When Cu2WSe4 in I-42m is calculated with TASK, the calculated E_g is 1.63 eV.

When Cu2In2Te3S in C2 is calculated with r²SCAN+rVV10, the density is 5.85 g/cc, the decomposition energy ΔE_d (compound minus competing phases) is 20 meV atom⁻¹ and the cohesive energy of the solid is 3.39 eV atom⁻¹.

We ran isotropic Eliashberg theory in PBEsol on Pt7InGe2 in I4/mmm and found that its isotropic Eliashberg T_c is 0.0 K.

We ran r²SCAN on FeCoB2 in Pmc21 (remark: the magnetic order is undecided) and found that its largest atom-resolved magnetic moment is 1.77 μ_B, its saturation magnetization is 0.00 T, its Fermi-level spin polarization magnitude is 0.00 % and its FM stabilisation energy against the most favourable competing order is -4 meV per magnetic atom.

When LaAgO2 in R-3m is calculated with r²SCANh (remark: without LO-TO splitting), the highest phonon wavenumber at q = 0 (without LO–TO splitting) is 580 1/cm.

When Al3BN4 in Cm is calculated with a fit to the RPA's screening (on r²SCAN's bands), the screening parameter μ is 1.43 Å⁻¹.

We ran r²SCAN on a TiCuSiAs(102) slab in P4/nmm and found that its WF is 4.40 eV.

We ran r²SCAN on CaMg4Sn2 in P42/mnm and found that its magnetization M is 0.00 μ_B/atom.

We ran r²SCAN on the (311) surface of Ag6HgBr8 in Fm-3m and found that its γ_surf is 0.21 J m-2.

When Zn4Se3S in P-43m is calculated with r²SCAN+rVV10, the formation energy per atom is -0.86 eV atom⁻¹.

We ran r²SCAN+rVV10 on HfZr5N3 in Cmmm and found that its density is 7.85 g/cc, its decomposition energy ΔE_d (compound minus competing phases) is 3 meV atom⁻¹, its cohesive energy of the solid is 7.09 eV atom⁻¹ and its DOS(E_F) is 0.42 per eV per atom.

We ran r²SCAN on NiTaO4 in I41md and found that its shear modulus of elasticity is 95 GPa and its elastic modulus is 246 GPa.